Computed values

Crystal  Symmetry  Case  Functional  Result
Bi2RuTiO8  No. 38  -  PBEsol+DMFT  largest lasting moment of a d shell in the paramagnet 0.483 μB; largest instantaneous moment of a d shell 1.750 μB; mass enhancement of the quasiparticles 1.282
Co2Ni3  R-3m  -  PBEsol+DMFT  largest lasting moment of a d shell in the paramagnet 0.955 μB; largest instantaneous moment of a d shell 1.663 μB; mass enhancement of the quasiparticles 2.384
SrRhGa6  P4/mmm  -  PBEsol+DMFT  largest lasting moment of a d shell in the paramagnet 0.035 μB; largest instantaneous moment of a d shell 1.113 μB
V3AsN  No. 63  point defect O(N), substitution level 1/6  PBEsol+DMFT  largest lasting moment of a d shell in the paramagnet 0.330 μB; largest instantaneous moment of a d shell 1.876 μB
ZnAg4Cu2O8  No. 139  -  PBEsol+DMFT  largest lasting moment of a d shell in the paramagnet 0.004 μB; largest instantaneous moment of a d shell 0.333 μB
gamma2-Al8Mn5  No. 160  point defect Sb(Al) (next to 7 Al and 5 Mn), substitution level 1/16  PBEsol+DMFT  largest lasting moment of a d shell in the paramagnet 2.056 μB; largest instantaneous moment of a d shell 2.744 μB
Ni4SrP2  No. 136  (001) surface, 3.5 Å thick film  PBEsol+DMFT  largest lasting moment of a d shell in the paramagnet 0.176 μB; largest instantaneous moment of a d shell 0.988 μB; mass enhancement of the quasiparticles 1.586
AlWNbTi  No. 216  -  PBEsol+DMFT  largest lasting moment of a d shell in the paramagnet 0.064 μB; largest instantaneous moment of a d shell 1.750 μB; mass enhancement of the quasiparticles 1.097
Ni7Pt4Fe  No. 2  -  PBEsol+DMFT  largest lasting moment of a d shell in the paramagnet 2.714 μB; largest instantaneous moment of a d shell 2.906 μB
Ti2ZrScP2  No. 107  point defect V(P)^{×} (next to 4 Sc, 4 Ti and 1 Zr), supercell of 30 atoms  PBEsol+DMFT  largest lasting moment of a d shell in the paramagnet 0.249 μB; largest instantaneous moment of a d shell 1.663 μB
Al2Au4Mn  No. 139  point defect Mg(Mn), substitution level 1/4  PBEsol+DMFT  largest lasting moment of a d shell in the paramagnet 3.547 μB; largest instantaneous moment of a d shell 3.678 μB
MnAgLi2Cl6  No. 1  point defect Mn(Li)^{×} (site 2 of 2), supercell of 30 atoms  PBEsol+DMFT  largest lasting moment of a d shell in the paramagnet 4.860 μB; largest instantaneous moment of a d shell 4.873 μB